{"compound": "PtLa6O12", "space_group": "No. 148", "method": "r2SCAN", "V/N [Å3/atom]": 16.1}
{"compound": "Rb2O2", "space_group": "No. 64", "method": "r2SCAN", "V/N [Å3/atom]": 22.0}